According to r²SCAN, Y₂MnSn₂ (space group #12) has a nearest-neighbour Mn–Sn distance of 2.66 Å and a nearest-neighbour Y–Sn distance of 3.13 Å. At the r²SCAN level, Ag₂AuF₃ (space group #12) shows a nearest-neighbour Ag–F distance of 2.11 Å and a nearest-neighbour Au–F distance of 2.12 Å. According to r2SCAN+U+rVV10, LiNiBr₄ (space group #14) has a nearest-neighbour Ni–Br distance of 2.42 Å and a nearest-neighbour Li–Br distance of 2.61 Å. According to r2SCAN+rVV10, PaSe₅ (space group #63) has a dNN(Se–Se) of 2.37 Å and a nearest-neighbour Pa–Se distance of 2.74 Å.